Task: estimate the DFT-r2SCAN result for Ba2La2NaAgS6 [Amm2].
Answer: enthalpy of formation -2.04 eV/atom

Q: What does DFT-PBEsol give for YScInN3 [Imm2] (-1.5% biaxial strain in the (001) plane, other dimensions held)?
A: The strain energy per atom is 8.383 meV/atom and the mean in-plane stress (negative in compression) is -7.182 GPa.

Q: What does DFT-PBEsol give for Cd2AsI [I-42d]?
A: The VRH shear modulus G is 10.31 GPa, the Young's modulus (Voigt–Reuss–Hill average) is 28.04 GPa, the stiffness matrix element C11 is 39.76 GPa, the stiffness matrix element C12 is 29.21 GPa, the stiffness matrix element C13 is 29.33 GPa and the stiffness matrix element C33 is 47.34 GPa.

Task: estimate the DFT (LDA) result for TiCu2Sb [P4/mmm].
Answer: enthalpy of formation -0.16 eV/atom

Task: estimate the DFT-PBEsol result for B2AsN [P-4m2] (+1% biaxial strain in the (001) plane) (remark: without LO-TO splitting).
Answer: highest-frequency Γ mode without LO–TO splitting 829 1/cm

Task: estimate the DFT-r2SCAN result for GaAl5N5P [R3] (remark: without LO-TO splitting).
Answer: highest-frequency Γ mode without LO–TO splitting 713 1/cm

Task: estimate the vdW-DF result for BaCaN12 [Pm].
Answer: atomic volume 15.7 Å^3/atom

Task: estimate the DFT-r2SCAN result for Cs2RhClBr5 [I4mm].
Answer: wavenumber of the lowest-lying optical phonon at the Brillouin zone centre (negative if imaginary) 39.96 1/cm